Task: estimate the r2SCAN+SOC result for Ge2 Si1 Sn1 (space group P3m1).
Answer: D(E) averaged from about 0.2 eV below to about 0.2 eV above EF 0.046 states/eV per atom

Q: What does DFT-PBEsol give for As1 Ga3 In1 P1 Sb2 (space group Pm)?
A: The mean atomic volume is 26.1 Å³ per atom.

Q: What does optB88-vdW give for Ge1 La2 Ru1 (space group Amm2)?
A: The enthalpy of formation is -0.58 eV/atom.

Q: What does PET-OMAD-S+D3(BJ) (machine-learned potential) give for As1 K1 Li2 (space group R-3m)?
A: The GH is 20.95 GPa, the E_VRH is 48.28 GPa, the elastic stiffness coefficient c11 is 83.19 GPa, the elastic stiffness coefficient c12 is 12.09 GPa, the elastic stiffness coefficient c13 is 2.11 GPa and the elastic stiffness coefficient c33 is 32.95 GPa.

Task: estimate the r2SCAN+rVV10 result for B3 Ni2 Pt1 (space group C2/m).
Answer: enthalpy of formation -0.13 eV/atom

Q: What does DFT-HSE06 give for Cs1 Se2 Y1 (space group P-3m1)?
A: The enthalpy of formation is -1.93 eV/atom.

Q: What does MACE-MPA-0 (machine-learned potential) give for Ag2 Br2 Cl2 Hg1 (space group C2) (+2.25% shear deformation between [001] and [010])?
A: The elastic strain energy is 0.305 meV atom⁻¹ and the shear stress σs is 0.131 GPa.

Task: estimate the r2SCAN+SOC result for kesterite BeCu2SnSe4.
Answer: average electron effective mass 0.09 m0

Q: What does r2SCAN+D3(BJ) give for F4 N2 Nb1 (space group P-1)?
A: The enthalpy of formation is -2.17 eV/atom.

Q: What does DFT-r2SCAN give for Mg1 Nb2 Ti1 (space group P4/mmm)?
A: The density ρ is 5.821 g/cm^3, the mean distance to the closest neighbouring atom is 2.780 Å, the a-axis length is 2.780 Å, the c lattice constant is 9.524 Å and the average nearest-neighbor distance at the 12-coordinate Nb site is 2.986 Å.

Q: What does r2SCAN+D3(BJ) give for Ag2 Cd1 Pb1 S2 Se2 (space group Fmm2) (remark: doubtful: it includes the strain energy of another functional's geometry)?
A: The enthalpy of formation is -0.32 eV/atom.

Q: What does DFT-r2SCAN give for C1 Rh1 V2 (space group R3m)?
A: The bulk resistivity at room temperature is 28.5 μΩ-cm.